First-principles data

GeNi4Si(100) (space group No. 31) (t_film = 5.6 Å) was studied in DFT-PBEsol, where its γ_surf equals 2.05 J/m².